{"compound": "reaction Ni(Cp)* + H* → Ni* + CpH* on Ni/Si-terminated NiSi(111)", "method": "rev-vdW-DF2", "remark": "this method missed its lab check; the saddle is only one stage's, and another may be higher; DFT didn't follow the whole path", "activation energy Ea (reference: reactants adsorbed separately) [eV]": 1.54}
{"compound": "Sn-O scission intermediate (SnO2 model cluster: Sn(OH)3-OSn(OH)3, etchant: HCl, solvent: water)", "system": "3 further explicit waters, etchant at 1 mol/L, its parts already together, a path on which the metal first binds the new group; at this point: with the bond whole and a new group other than water on the metal", "method": "ωB97M-V/SMD//B3LYP-D4", "Wiberg bond index of the Sn–O bond to the leaving group": 0.42, "IAO net charge q(Sn) of the central atom [e]": 1.85, "IAO partial charge of the leaving oxygen atom [e]": -0.85, "WBI(Sn–Cl, new bond)": 0.65}
{"compound": "the Ta adatom on Si-terminated CuAl2-type Ta2Si(211)", "system": "ideal cut", "method": "r2SCAN", "remark": "not checked against measurements; its lowest form is Ta on Si's site plus Si adatom; may include the magnetism of the slab's underside; another, rearranged cut of this plane is lower; this ideal face wouldn't be stable in equilibrium", "attempt frequency ν0 (Vineyard) along [-111] [THz]": 13, "TS imaginary frequency, magnitude, [-111] direction [THz]": 0.8}
{"compound": "single Cs atom on freestanding h-BN monolayer with a 21.8° tilt grain boundary of pentagon-heptagon (5-7) pairs containing B-B bonds", "method": "HSE06+rVV10 on r²SCAN+rVV10 geometries", "remark": "the same calculation in r2SCAN+rVV10 missed its lab check", "adsorption energy at the most stable site, relative to the isolated atom (positive = bound) [eV]": 0.69, "ETS (through-sheet penetration, free atom = 0) [eV]": 9.42, "energy of the lowest-energy site referenced to the adatom on the pristine sheet [eV]": -0.41, "ETS for penetration vs. adatom on the pristine sheet [eV]": 9.71}
{"compound": "an isolated pair of neutral Sc and Ag atoms", "system": "lowest electronic state found, positive if the Ag end is positive", "method": "scalar-relativistic r²SCAN", "dipole moment with the atoms 0.25 Å apart [D]": 0.85, "dipole moment with the atoms 0.3 Å apart [D]": -1.19, "dipole moment with the atoms 0.35 Å apart [D]": -2.41, "dipole moment with the atoms 0.4 Å apart [D]": -4.15, "dipole moment with the atoms 0.45 Å apart [D]": -4.96, "dipole moment with the atoms 0.5 Å apart [D]": -3.35}
{"compound": "amorphous InGaZnO4 of low density (4.75 g/cm³)", "system": "In atom (bonded to 5 O; 2.65 Å from the defect) at interstitial H (charge +1; as a hydroxyl; nearest metals Zn at 2.5 Å, Ga at 2.6 Å, Zn at 2.6 Å, In at 2.6 Å and In at 2.8 Å)", "method": "LAK on r²SCAN geometries", "remark": "such values missed their lab check, which had only other elements; a learned potential made the glass", "quadrupole coupling constant C_Q of ¹¹⁵In [MHz]": 349}
{"compound": "amorphous indium gallium zinc oxide with an atomic ratio of In:Ga:Zn = 1:3:2", "system": "H atom (neighbours Ga at 1.58 Å (which has 3 O); nearest O at 2.54 and 2.62 Å) at interstitial H (charge -1; as H on metal; nearest metals Ga at 1.6 Å, Ga at 2.5 Å, Zn at 2.8 Å, Zn at 2.9 Å and Zn at 3.4 Å)", "method": "HSE06 on r²SCAN geometries", "remark": "such values missed their lab check, which had only other elements; a learned potential made the glass; usually not the lowest form at this charge; includes a lasting rearrangement of the glass", "C_Q(²H) [MHz]": 0.069, "EFG tensor asymmetry": 0.08}
{"compound": "gaseous Ta(OEt)3", "system": "name: triethoxotantalum", "method": "ωB97M-V//ωB97X-D3(BJ)", "remark": "the ion is at best metastable", "contribution of tantalum 5d atomic orbitals to the molecular orbital holding the excess electron in the relaxed anion [%]": 82, "contribution of tantalum 6s atomic orbitals to the molecular orbital holding the excess electron in the relaxed anion [%]": 6, "added-electron orbital character not attributable to occupied free-atom shells (geometry-optimized anion) [%]": 6, "rms radius of the added electron's orbital at the anion equilibrium geometry [angstrom]": 1.6}
{"compound": "α-cristobalite SiO2(101) with 4.9 Q³ silanols/nm²", "system": "C atom (in C10H23MoN3; bonded to 3 H and N) of the adsorbed product of the step O-Mo(NtBu)2(NMe2)* + O → O-Mo(NtBu)2(NMeCH2)* + OH (earlier: Mo(NtBu)2(NMe2)2 binds at O-H and loses NMe2 as HNMe2), coverage = 0.61/nm2", "method": "HSE06 ΔSCF on r²SCAN+rVV10 geometries", "remark": "not checked against measurements; the product may have lower forms", "core-level C 1s binding-energy shift (relative to C bonded to 3 H and N in gaseous Mo(NtBu)2(NMe2)2) [eV]": 1.19}
{"compound": "Ta", "space_group": "Im-3m, #229", "system": "exchange of a solute W atom with a neighboring Ta vacancy, d = 2.86 Å, Δ(x, y, z) = (0.5, 0.5, 0.5) in fractional coordinates", "method": "r²SCAN + a wind-force scattering model", "remark": "this method missed its lab check; its sign is often wrong in transition metals", "electron-wind coefficient K = Z*_wind ρ for current along the jump (negative for a push along the electron flow) [uOhm cm]": 114}
{"compound": "the aqueous conversion of [Al(C2H4NO2)2(H2O)2]⁺ (octahedral, singlet, ligand bound by 2 amine N and 2 carboxyl O) to [Al(C2H4NO2)(C2H5NO2)(OH)(H2O)2]⁺ (octahedral, singlet, ligand bound by 1 amine N and 2 carboxyl O, protonated at amine N)", "system": "balanced by liquid water; ligand, in any protonation state: glycinate", "method": "PBE0-D3(BJ)/SMD//B3LYP-D4 with no outer waters", "remark": "not checked against measurements", "ΔG°(25 °C) [kJ mol⁻¹]": 17.6}
{"compound": "amorphous Si3N4 with 4.3 NH2 and 4.3 NH per nm²", "system": "inhibitor layer of acetylacetone (enol) (bound by Hacac + NH2* → C5H7O2* + NH3), 1.16 nm² cell, 0.9 molecules per nm²", "method": "r²SCAN+rVV10", "remark": "one patch of a glass that a learned potential made; the slab has a lower form; this layer may not form", "HOMO level of the slab relative to vacuum [eV]": -4.58, "E_LUMO of the slab relative to E_vac [eV]": -1.89}
{"compound": "amorphous Al2O3 with 7.2 OH/nm²", "system": "reaction [C6H5N]H* + AlMe3 → [C6H5N]AlMe2* + CH4 (AlMe3 = trimethylaluminium) at a full inhibitor layer of aniline (bound by aniline + OH* → C6H6N* + H2O; 4.5 per nm²), less one molecule per cell,, cell footprint 1.11 nm², gas pressure set to 10 Pa", "method": "transition-state theory on HSE06-D3(BJ)//r²SCAN+rVV10", "remark": "not checked against measurements; one patch of a glass that a learned potential made; the slab has a lower form; with estimated vibrations", "Arrhenius activation energy of the reaction from the adsorbed state at 250 °C [eV]": 0.91, "log k (base 10, k in s⁻¹) for the surface reaction from the adsorbed state at 250 °C": 0.5, "log10 kr (reverse reaction, kr in s⁻¹) at 250 °C": 0.4, "log10 of the probability of reaction per gas-surface collision at 250 °C": -7.0}
{"compound": "gas-phase reaction TeH(NEt2) → TeH2 + EtN=CHMe", "method": "PBE0-D3(BJ)", "remark": "not checked against measurements", "ΔrH(298 K) [kJ mol⁻¹]": 27.0, "ΔrS(298 K, 1 bar) [J/(mol K)]": 167}
{"compound": "breaking of the germanium-germanium bond in GeH(GeH3)F-GeH3 (a molecular model of germanium) by the OH⁻ ion in water", "system": "microsolvated by 3 extra waters, 1 mol/L etchant, associative route", "method": "ωB97M-V/SMD//B3LYP-D4", "remark": "this method missed its lab check", "complexation free energy at 25 °C (reactant complex minus separated reactants) [kJ mol⁻¹]": 22.8, "relative Gibbs energy of intermediate 1 (adduct, 25 °C, separated reactants = 0) [kJ mol⁻¹]": -3.8, "Gibbs free energy of the second intermediate (bond cleaved, new group on the central atom) relative to the separated reactants at 25 °C [kJ mol⁻¹]": 54.3, "Gibbs energy ΔG of transition state 3 (hydrogen transfer step) with respect to infinitely separated reactants at 25 °C [kJ mol⁻¹]": 82.2, "Gibbs free energy of the product complex relative to the separated reactants at 25 °C [kJ mol⁻¹]": -14.1}
{"compound": "GaSe monolayer supported on a polar α-In2Se3-like Ga2Se3 monolayer", "system": "cells: 1×1 on 1×1, strained to fit: polar layer, polar-layer dipole: from away (initial) to toward GaSe (final)", "method": "rev-vdW-DF2 with spin-orbit coupling", "remark": "not checked against measurements", "variation of the average electric potential at the GaSe atomic positions, measured from the corresponding polar-layer average [V]": 0.997}